First-principles data

| formula | space group | theory | result |
|---|---|---|---|
| orthorhombic Cd2HgSSe2 | Cmc21 | r²SCAN+D3(BJ) | harmonic average of the effective mass of holes over crystal directions 0.230 mₑ |
| Cd2ZnSe2Te | I-4m2 | r²SCAN+SOC | harmonic average of the effective mass of holes over crystal directions 0.195 mₑ |
| tetragonal Ca4Cl3FAt4 | I-42m | r²SCAN+D3(BJ) | harmonic average of the effective mass of holes over crystal directions 1.834 mₑ; maximum phonon frequency at Γ (simulation cell) 293.1 cm⁻¹ |
| monoclinic bismuth gallium oxide (BiGaO3) | Cm | MS2 | harmonic average of the effective mass of holes over crystal directions 1.076 mₑ |